{"formula": "chalcopyrite copper gallium ditelluride", "case": "based on the r²SCAN-rVV10 crystal structure", "observed": "band gap = 1.23 eV (chalcopyrite)", "xc": "G0W0@r2SCAN", "calculated least direct gap [eV]": 1.41}
{"formula": "MnFe2Al3", "sg": "Pmmm, orthorhombic", "xc": "r²SCAN", "field gradient Vzz (Mn) [×10²¹ V/m²]": 5.56, "field gradient's asymmetry (Mn)": 0.10, "quadrupole coupling size (Mn) [MHz]": 44.4, "highest NQR line (Mn) [MHz]": 13.3, "field gradient Vzz (Fe) [×10²¹ V/m²]": -2.19, "field gradient's asymmetry (Fe)": 0.66}
{"formula": "CaCrO3", "sg": "P-1", "xc": "r2SCAN + SOC", "orbital moments (spins along [−0.26 0.16 1], Cr) [μB]": -0.038, "orbital moments (spins along [1 −0.71 0.72], Cr) [μB]": -0.030}
{"formula": "β-K2Te2", "sg": "P63/mmc", "case": "electrons", "xc": "r2SCAN + SOC", "remark": "The undoped crystal's own electrons and holes change the coefficient by 10 μV/K or more up to 10¹⁸ per cm³ at 900 K, and the second set's often at heavier doping and lower temperature too. Those values hang on the gap, and on giving electrons and holes the same relaxation time. r2SCAN usually makes a gap too narrow. HSE06 gives these bands a gap of 1.19 eV", "highest power factor over relaxation time (600 K) [×10¹⁰ W/(m K² s)]": 11, "highest power factor over relaxation time (900 K) [×10¹⁰ W/(m K² s)]": 21}